ZrAl3-type Pd3In (I4/mmm), r2SCAN structure by r²SCAN + SOC + Boltzmann transport with a constant mean free path (remark: the same calculation in r2SCAN missed its lab check) → ordinary weak-field Hall coefficient at 295 K (negative if electron-like) (field along a) 15.7 ×10⁻¹⁰ m³/C, ordinary weak-field Hall coefficient at 295 K (negative if electron-like) (field along c) 1.26 ×10⁻¹⁰ m³/C, ordinary weak-field Hall coefficient at 295 K (negative if electron-like) (averaged over directions) 10.9 ×10⁻¹⁰ m³/C